Simulation summary

Si(100)-(2×1) with Cl-saturated dimers (1 Cl on each dimer Si), one impact of a neutral 25 eV Xe atom, incident along the normal, on a line that passes 1.91 Å from Si 1.2 Å below the top and 0.14 Å from Si 2.5 Å below the top, slab at 0 K, at the moment of the greatest force on the projectile by r2SCAN molecular dynamics (remark: one trajectory, not a mean) => force on the projectile 11.9 eV/Å, distance from the projectile to the nearest Si atom 2.38 Å, depth of the projectile (below the host's highest atom, negative above it) 0.22 Å, kinetic energy of the projectile 12.72 eV
restructured bare β-Si₃N₄(0001) surface, one impact of a neutral 75 eV Ar atom, incident along the normal, aimed at a point 0.1 Å from the highest Si atom, on a line that passes 0.10 Å from Si 0.6 Å below the top and 1.66 Å from N at the top, slab at 0 K, at the moment of the greatest force on the projectile by r2SCAN molecular dynamics (remark: one trajectory, not a mean) => force on the projectile 140.6 eV/Å, distance from the projectile to the nearest Si atom 1.23 Å, kinetic energy of the projectile 24.77 eV